Ta2Nb3N5 (Amm2, no. 38) by PBE -> lattice constant a 2.888 Å, lattice parameter b 14.78 Å, cell length c 5.120 Å, theoretical density 10.80 g/cm3, mean nearest-neighbour distance 2.226 Å